Calculated properties

Task: estimate the r2SCAN result for YMg2Pt9 (space group P4/mmm).
Answer: density of states at the Fermi level with spin-orbit coupling 0.81 per eV per atom and cohesive energy including spin-orbit coupling 5.21 eV/atom

Task: estimate the r2SCAN+rVV10 result for C24H16Br4Cu2FeN8 (space group #2).
Answer: ΔHf 0.07 eV/atom

Q: What does r2SCAN+rVV10 give for the 121Sb Mössbauer resonance in SbCNS3F6 (space group #2)?
A: The Sb isomer shift relative to InSb is 9.92 mm/s, the signed quadrupole coupling constant (QCC) of Sb is -1.29 mm/s, the electric field gradient (EFG) Vzz at antimony nuclei is 2.94 ×10²¹ V/m² and the η of the EFG at Sb is 0.74.

Q: What does r2SCAN+rVV10 give for C5H6F6O2 (space group #1)?
A: The energy separation between the two highest valence bands is 0.01 eV.

Task: estimate the r2SCAN result for Nb8Fe2PdSb4 (space group I-42m).
Answer: closest Fe–Fe contact distance 2.48 angstrom, shortest Nb–Fe bond length 2.63 angstrom and shortest Pd–Sb bond length 2.63 angstrom

Q: What does r2SCAN+rVV10 give for Ag2Ga12Te19 (space group #1)?
A: The ΔHf is -0.30 eV/atom.

Task: estimate the r2SCAN result for Ba2Pd6PtGe (space group #12).
Answer: reflectance (λ = 450 nm) 51 %, reflectance (λ = 550 nm) 53 %, reflectance (λ = 633 nm) 54 % and reflectance (λ = 650 nm) 54 %

Q: What does r2SCAN give for SrCuGa4 (space group #63)?
A: The shortest Cu–Ga bond length is 2.42 angstrom, the closest Ga–Ga contact distance is 2.62 angstrom and the shortest Sr–Ga bond length is 3.04 angstrom.

Q: What does r2SCAN give for CaTiPt2 (space group #123)?
A: The (ρλ)_max (worst transport axis) is 16.7 ×10⁻¹⁶ Ω m².

Task: estimate the r2SCAN+rVV10 result for C12H10N2NiO4 (space group #15).
Answer: average electron effective mass 2.20 mₑ

Q: What does r2SCAN give for Zr3N2 (space group #71)?
A: The ε2^inter(3 eV) is 10 and the ε2^inter(5 eV) is 4.9.

Q: What does r2SCAN give for MgRh3B (space group #44)?
A: The (ρλ)_max (worst transport axis) is 17.2 ×10⁻¹⁶ Ω m² and the charge-current spin polarization Pj is 1 %.

Q: What does r2SCAN give for YAl2Ge2 (space group #164)?
A: The K0 is 79 GPa.

Q: What does r2SCAN give for Zr2TiIr2 (space group #71)?
A: The unscreened Drude ħω_p is 3.78 eV, the smallest principal value of unscreened ħω_p is 3.69 eV, the lowest-energy plasmon is 15.16 eV, the solar absorptivity of the opaque material is 42 %, the visible light transmission (VLT) through a 10 nm film is 19 % and the spectral width of the indefinite-permittivity range is 0.00 eV.

Task: estimate the r2SCAN result for Cs2Zn3NpF12 (space group #166).
Answer: saturation magnetization 0.11 T

Q: What does r2SCAN give for SrMgSi2 (space group #62)?
A: The absolute value of the nuclear quadrupole coupling constant of magnesium is 2.95 MHz and the highest nuclear quadrupole resonance frequency of magnesium is 0.789 MHz.

Task: estimate the r2SCAN result for V3ZnC (space group #63).
Answer: plasma frequency 2.30 eV, r.m.s. Fermi speed 1.92 ×10⁵ m/s, resistivity–mean free path product (ρλ) 19.3 ×10⁻¹⁶ Ω m², plasma frequency along the direction where it is lowest 1.51 eV, maximum Drude plasma frequency 3.13 eV and ρ × λ (best axis) 11.2 ×10⁻¹⁶ Ω m²

Task: estimate the r2SCAN+U result for Mg14FeCrO16 (space group Pmmm).
Answer: hole effective mass along [100] 4.7 mₑ and c-axis hole effective mass 9.9 mₑ

Task: estimate the r2SCAN result for TiCuIn2 (space group P4/mmm).
Answer: unscreened Drude ħω_p 3.64 eV, smallest principal value of unscreened ħω_p 3.33 eV, lowest-energy plasmon 13.37 eV, solar absorptivity of the opaque material 49 %, visible light transmission (VLT) through a 10 nm film 25 % and spectral width of the indefinite-permittivity range 0.00 eV

Task: estimate the r2SCAN result for Ti2CuAl (space group #123).
Answer: ε2^inter(0.5 eV) 60, ε2^inter(0.75 eV) 37, ε2^inter(1 eV) 26, ε2^inter(1.25 eV) 20, ε2^inter(1.5 eV) 17 and ε2^inter(2 eV) 15

Q: What does r2SCAN give for NiSn4 (space group #123)?
A: The (ρλ)_max (worst transport axis) is 11.1 ×10⁻¹⁶ Ω m².

Q: What does r2SCAN give for Zr2TiRu3 (space group P4/mmm)?
A: The unscreened Drude ħω_p is 4.59 eV, the smallest principal value of unscreened ħω_p is 4.47 eV, the lowest-energy plasmon is 11.83 eV, the solar absorptivity of the opaque material is 44 %, the visible light transmission (VLT) through a 10 nm film is 16 % and the spectral width of the indefinite-permittivity range is 0.00 eV.

Task: estimate the r2SCAN result for HoRuGa3 (space group #221).
Answer: shear modulus of elasticity 66.4 GPa, Young's modulus E 169 GPa, Poisson's ratio 0.27, density 9.21 g/cm3, bulk modulus 124 GPa and universal elastic anisotropy index 0.51

Q: What does r2SCAN+U give for YbMnF6 (space group #2)?
A: The local magnetic moment on Yb is -0.92 μB and the local magnetic moment on Mn is 3.29 μB.